Simulation summary

bare (001) surface of C54-TiSi2, surface Ti atom (bonded to 7 Si, and to Cl of the adsorbate; 0.1 Å above the adsorbate-free surface's top heavy atom) beside reacted AlCl3 (inserted into a surface bond), 0.64 nm⁻² coverage; PBEsol ΔSCF on r2SCAN+rVV10 geometries (remark: its lab check passed, but had no case like this; the thin slab distorts; the surface is metastable, as it has a lower form; other products may be lower); Ti 2p3/2 relative binding energy (substrate line set to zero): 0.61 eV
bare anatase-phase TiO2 (101) substrate, surface Ti atom (bonded to 6 O; 1.4 Å below the surface's top heavy atom; one of 6 alike); PBEsol ΔSCF on r2SCAN+rVV10 geometries (remark: less sure for a transition metal in a compound); Ti 2p3/2 relative binding energy (substrate line set to zero): 0.08 eV
Ru(0001)-(2×2) with 0.25 ML of O in hcp sites, Ti atom (in Cl3Ti; bonded to 3 Cl, and to 2 O and Ru of the surface) of the adsorbed product of the step TiCl4 → TiCl3* + Cl*, 0.99 nm⁻² coverage; RPBE ΔSCF on r2SCAN+rVV10 geometries (remark: not checked against measurements; the product may have lower forms; less sure for a transition metal in a compound); Ti 2p3/2 binding energy shift relative to Ti bonded to 4 Cl in gas-phase TiCl4, with the work function of the adsorbate-free surface added: -4.14 eV
bare TiN(100), surface Ti atom (bonded to H and 5 N; 0.1 Å below the adsorbate-free surface's top heavy atom; one of 2 alike) beside intact adsorbed SiH4, coverage 0.86 per nm²; RPBE ΔSCF on r2SCAN+rVV10 geometries (remark: its lab check passed, but had no case like this); Ti 2p3/2 relative binding energy (substrate line set to zero): 0.07 eV
clean RuAl(110), Ti atom (in Cl3Ti; bonded to 3 Cl, and to Ru and 2 Al of the surface) of reacted TiCl4 (split into Cl3Ti (on Al and Ru) and Cl (on Al and Ru)), 1.00 nm⁻² coverage; RPBE ΔSCF on r2SCAN+rVV10 geometries (remark: not checked against measurements; other products may be lower; less sure for a transition metal in a compound); Ti 2p3/2 binding energy shift relative to Ti bonded to 4 Cl in gas-phase TiCl4, with the work function of the adsorbate-free surface added: -5.38 eV
bare Cu(111), Ti atom (in C6H18N3Ti; bonded to 3 N, and to 3 Cu of the surface) of the adsorbed product of the step Ti(NMe2)4 → Ti(NMe2)3* + NMe2*, coverage 1.14 per nm²; r2SCAN ΔSCF on r2SCAN+rVV10 geometries (remark: not checked against measurements; the product may have lower forms; less sure for a transition metal in a compound); core-level Ti 2p3/2 binding-energy shift (relative to Ti bonded to 4 N in gaseous Ti(NMe2)4, after adding the adsorbate-free surface's work function): -0.43 eV; initial-state part of the Ti 2p3/2 shift (relative to Ti bonded to 4 N in gaseous Ti(NMe2)4, after adding the adsorbate-free surface's work function): 2.05 eV; final-state (screening) part of the Ti 2p3/2 shift (relative to Ti bonded to 4 N in gaseous Ti(NMe2)4, after adding the adsorbate-free surface's work function): -2.48 eV
clean (010)-oriented NiSi surface (Pnma convention, b shorter than a and c), Ti atom (bonded to 4 Cl, and to Si of the surface) of intact adsorbed TiCl4, 0.89 nm⁻² coverage; RPBE ΔSCF on r2SCAN+rVV10 geometries (remark: not checked against measurements; the thin slab distorts; the surface is metastable, as it has a lower form; may be in another magnetic state; at best metastable, as a reacted form is lower; less sure for a transition metal in a compound); Ti 2p3/2 binding energy shift relative to Ti bonded to 4 Cl in gas-phase TiCl4, with the work function of the adsorbate-free surface added: -5.89 eV